DFT results

Crystal	Symmetry	Case	measured	Theory	Remark	Result
ZrTi2Se6	No. 148	+4.5% (0001) biaxial strain	-	optB88-vdW	without LO-TO splitting	maximum zone-center phonon frequency (no LO-TO splitting) 239 cm^-1
ordered SrSi1.5Ge0.5	No. 25	-	-	DFT-PBEsol	-	density of states within about 0.2 eV of the Fermi energy 0.375 states/eV per atom; G_H 25.67 GPa; isotropic Young's modulus in the Voigt–Reuss–Hill (VRH) scheme 65.65 GPa; isotropically averaged Drude plasma energy 4.992 eV; orientation-averaged ρλ product 15.71 10⁻¹⁶ Ω m²; Poisson's ratio (Voigt–Reuss–Hill average) 0.279
AgAlGeS4	No. 82	-	-	DFT-PBEsol	without LO-TO splitting	maximum zone-center phonon frequency (no LO-TO splitting) 428 cm^-1
Zr3Al3Si2C4	No. 164	-	-	DFT-PBEsol	without LO-TO splitting	maximum zone-center phonon frequency (no LO-TO splitting) 656 cm^-1
BaCuZnAl	No. 160	-	-	DFT-r2SCAN	-	cell volume per atom 24.0 Å^3/atom
K2CaCdSb2	P-4m2	-	-	DFT-r2SCAN	-	conduction-band effective mass 0.14 m_e
Hf2Ni2Sn	Cmmm	-	-	DFT-PBEsol	without LO-TO splitting	maximum zone-center phonon frequency (no LO-TO splitting) 265 cm^-1
IrO2	P42/mnm	+2% uniaxial strain along [100], other dimensions held	-	DFT-r2SCAN	-	average distance from each atom to its closest neighbor 1.975 Å; shortest bond length from Ir to its first coordination sphere 1.975 Å; first-shell Ir bond distance (max.) 2.003 Å
Ru4Al3Ge	No. 123	-	-	PET-OMat-S (machine-learned potential)	-	elastic stiffness c44 88.13 GPa; Poisson's ratio (Voigt–Reuss–Hill average) 0.300; polycrystalline longitudinal elastic wave velocity v_l 6.141 km s⁻¹; transverse acoustic velocity v_T in polycrystalline form 3.282 km s⁻¹; Debye temperature Θ_D from the average sound velocity 456.9 K
ordered AgBSe0.5Te1.5	No. 5	-	-	DFT-HSE06	-	theoretical smallest valence-to-conduction band gap at the same k-point 1.787 eV
LuHfNbO6	P-31c	-	-	DFT-r2SCAN	-	cell volume per atom 12.8 Å^3/atom
In3AsN2	Cmc21	-	-	MACE-MPA-0 (machine-learned potential)	-	formation energy per atom 0.01 eV atom⁻¹
Fe4Al3Si	No. 123	-	-	PET-OMat-S (machine-learned potential)	without LO-TO splitting	maximum zone-center phonon frequency (no LO-TO splitting) 364 cm^-1
Bi2S3	No. 167	-	Bi2S3 (Pnma): smallest direct gap 1.7 eV (electrodeposited film)	rSCAN	-	theoretical smallest valence-to-conduction band gap at the same k-point 1.593 eV
MoRu2Co	No. 123	-	-	DFT-r2SCAN	-	electron-phonon resistivity at 300 K 13.4 μΩ-cm
SrPb3Se4	Cmmm	-	-	DFT-r2SCAN	-	volumetric mass density 7.111 g/cm3; average distance from each atom to its closest neighbor 3.104 Å; lattice parameter a 8.786 Å; cell parameter along the b axis 12.42 Å; cell parameter along the c axis 4.389 Å; average Se-site bond length (6 nearest neighbors) 3.105 Å
Sr2MnSeO6	I4/m	-	-	DFT-r2SCAN	not the ground state	frequency of the lowest Γ-point optical mode (negative values denote imaginary frequencies) -358.0 cm^-1
Nb8Ag	No. 139	+1% (001) biaxial strain	-	PET-OMat-S (machine-learned potential)	-	frequency of the lowest Γ-point optical mode (negative values denote imaginary frequencies) 94.70 cm^-1
Ba2SiS4	No. 11	-	Ba2SiS4 (orthorhombic, Pnma): density 3.88 g/cm³ (direct density measurement)	DFT-HSE06	-	volumetric mass density 3.723 g/cm3; average distance from each atom to its closest neighbor 2.412 Å; lattice parameter a 6.710 Å; cell parameter along the b axis 6.763 Å; cell parameter along the c axis 8.922 Å; lattice angle β of the conventional cell 108.3 degrees
BaAg4La	F-43m	-	-	DFT-PBEsol	-	cell volume per atom 23.2 Å^3/atom
Ca6Ni2PdIn3	No. 65	-	-	PET-OMat-S (machine-learned potential)	doubtful: it relaxed to a cell whose proportions differ from the given one's by over 8%	formation energy per atom -0.32 eV atom⁻¹
B5P2As2Sb	No. 160	-	-	DFT-PBEsol	-	elastic stiffness c13 42.32 GPa; elastic stiffness c33 347.4 GPa; elastic stiffness c44 113.2 GPa; Poisson's ratio (Voigt–Reuss–Hill average) 0.156; empirical-model Hv 18.94 GPa; polycrystalline longitudinal elastic wave velocity v_l 8.051 km s⁻¹
InSbTe4	No. 12	-	-	DFT-PBEsol	-	frequency of the lowest Γ-point optical mode (negative values denote imaginary frequencies) 38.48 cm^-1
wurtzite ZnO	P63mc	+1% uniaxial strain along [1-100]	-	optB88-vdW	-	strain energy 0.423 meV/atom; uniaxial stress (+ tensile, − compressive) 1.002 GPa